DFT results

At the r2SCAN level, O(N)–O(N) in hexagonal BN (at the measured lattice, charge 0) (remark: such values missed their lab check) shows a N 1s initial-state CLS (binding-energy scale, perfect-crystal reference) of one atom at a distance of 2.1 Å from the defect centre of 0.01 eV, a N 1s initial-state CLS (binding-energy scale, perfect-crystal reference) of one atom at a distance of 2.4 Å from the defect centre of 0.13 eV, a N 1s initial-state CLS (binding-energy scale, perfect-crystal reference) of one atom at a distance of 3.0 Å from the defect centre of 0.01 eV, a N 1s initial-state CLS (binding-energy scale, perfect-crystal reference) of one atom at a distance of 3.1 Å from the defect centre of 0.26 eV, a N 1s initial-state CLS (binding-energy scale, perfect-crystal reference) of one atom at a distance of 3.4 Å from the defect centre of 0.38 eV and a N 1s initial-state CLS (binding-energy scale, perfect-crystal reference) of one atom at a distance of 3.5 Å from the defect centre of 0.04 eV.